Simulation summary

[Hg(C₃H₄N₂)₂(H₂O)₂]2+ in water (seesaw, singlet, ligand bound by 2 ring N, protonated at ring N ×2; ligand, in any protonation state: pyrazole) was studied in ωB97M-V/SMD//B3LYP-D4 with 12 explicit outer waters, where its total outer-water charge (IAO) equals 0.33 e.

aqueous-phase [AsO₂(H₃SiO₄)₂]− (tetrahedral, singlet, ligand bound by 2 O, protonated at O ×6; ligand, in any protonation state: silicate) was studied in ωB97M-V/SMD//B3LYP-D4 with 12 explicit outer waters, where its total outer-water charge (IAO) equals -0.07 e.

aqueous [Ti(C6H4O2)(OH)(H2O)4]⁺ (pentagonal bipyramidal, singlet, ligand bound by 2 phenolic O; ligand, in any protonation state: catecholate) was studied in ωB97M-V/SMD//B3LYP-D4 with 12 explicit outer waters, where its total outer-water charge (IAO) equals 0.35 e.

Within ωB97M-V/SMD//B3LYP-D4 with 12 explicit outer waters, aqueous [Ce(CH4N2O)(H2O)7]³⁺ (dodecahedral, doublet, ligand bound by 1 carbonyl O; ligand, in any protonation state: urea) is found to have a total outer-water charge (IAO) of 0.64 e.

aqueous-phase [Ga(C₆H₁₅NO₃)(H₂O)₅]3+ (octahedral, singlet, ligand bound by 1 alcohol O, protonated at alcohol O ×2 and amine N; ligand, in any protonation state: triethanolamine) was studied in ωB97M-V/SMD//B3LYP-D4 with 12 explicit outer waters, where its total outer-water charge (IAO) equals 0.59 e.

aqueous [TaO(C2H3O2)2(OH)2(H2O)]⁻ (octahedral, singlet, ligand bound by 2 carboxyl O; ligand, in any protonation state: acetate) was studied in ωB97M-V/SMD//B3LYP-D4 with 12 explicit outer waters, where its total outer-water charge (IAO) equals -0.25 e.

Within ωB97M-V/SMD//B3LYP-D4 with 12 explicit outer waters, aqueous [Rh(C2H3N3)(OH)(H2O)4]²⁺ (octahedral, singlet, ligand bound by 1 ring N, protonated at ring N; ligand, in any protonation state: 1,2,4-triazole) is found to have a total outer-water charge (IAO) of 0.50 e.

Within ωB97M-V/SMD//B3LYP-D4 with 12 explicit outer waters, [Ti(C₆H₆O₇)(OH)(H₂O)₂]+ (solvent: water) (octahedral, singlet, ligand bound by 1 alcohol O and 2 carboxyl O, protonated at carboxyl O ×2; ligand, in any protonation state: citrate) is found to have a total outer-water charge (IAO) of 0.55 e.

aqueous-phase [Hg(C₃H₂O₄)(OH)(H₂O)₂]− (seesaw, singlet, ligand bound by 1 carboxyl O; ligand, in any protonation state: malonate) was studied in ωB97M-V/SMD//B3LYP-D4 with 12 explicit outer waters (remark: a structure keeps a stray imaginary mode), where its total outer-water charge (IAO) equals -0.31 e.

aqueous [Mo(C2O4)(H2O)4]⁺ (octahedral, quartet, ligand bound by 2 carboxyl O; ligand, in any protonation state: oxalate) was studied in ωB97M-V/SMD//B3LYP-D4 with 12 explicit outer waters, where its total outer-water charge (IAO) equals 0.46 e.

Within ωB97M-V/SMD//B3LYP-D4 with 12 explicit outer waters, [Hg(C₂H₇NO)₂]2+ in water (roughly seesaw, singlet, ligand bound by 2 alcohol OH and 2 amine N, protonated at coordinated alcohol O ×2; ligand, in any protonation state: ethanolamine) is found to have a total outer-water charge (IAO) of 0.19 e.

Within ωB97M-V/SMD//B3LYP-D4 with 12 explicit outer waters, aqueous-phase [Cr(C₂O₄)₂(H₂O)₂]− (octahedral, quartet, ligand bound by 4 carboxyl O; ligand, in any protonation state: oxalate) is found to have a total outer-water charge (IAO) of 0.13 e.

Within ωB97M-V/SMD//B3LYP-D4 with 12 explicit outer waters, aqueous-phase [MoO₂(C₇H₄O₃)(OH)(H₂O)]− (octahedral, singlet, ligand bound by 1 carboxyl O and 1 phenolic O; ligand, in any protonation state: salicylate) is found to have a total outer-water charge (IAO) of -0.10 e.